Simulation summary

* calcium dihydroxide (No. 164): the study of doping limits (r2SCAN+rVV10, against HSE06's band edges) n-type doping limit below the CBM 1.84 eV
* NiTaB (No. 63), (150) face, non-spin-polarized: r²SCAN E_surf 3.12 J/m²
* IrSnZnMgSbO8 (No. 19), (100) face: r²SCAN E_surf 1.27 J/m²
* K2MgSe2 (Ibam): HSE theoretical smallest direct band-gap energy Eg,dir 3.67 eV, theoretical E_gap with SO coupling 3.40 eV
* Al5Mn2Ta (No. 139): r²SCAN density ρ 6.09 g cm⁻³, atomisation energy per atom 4.36 eV per atom, DOS at the Fermi level 0.51 per eV per atom
* TaAcO4 (No. 36): HSE theoretical Eg 4.87 eV
* Au8Pd4Ca (No. 139): r²SCAN Wulff shape elongation 1, ECS flatness 1.11, Wulff area ratio A_{hkl}/A_total for the dominant form 40 %, average surface energy of the equilibrium crystal shape 1.07 J/m², ΔEf (5 nm particle) -0.109 eV per atom, sphericity of the equilibrium crystal shape 0.95
* Al7InYLu7O24 (No. 2): PBE0 mean atomic volume 10.3 Å³ per atom